First-principles data

Task: estimate the r²SCAN+rVV10 result for the band of the bend of OH bonded to Si (mixed with the Si-O stretch of OH bonded to Si; motion of the slab's own bonds; the higher in wavenumber of 2 such; 4 modes per cell) on α-cristobalite SiO2(101) with 4.9 single silanols per nm² (1.6 nm² cell) (remark: such values missed their lab check in r2SCAN+rVV10).
Answer: harmonic wavenumber of the band's lowest mode 981 cm-1 and harmonic wavenumber of the band's highest mode 986 cm-1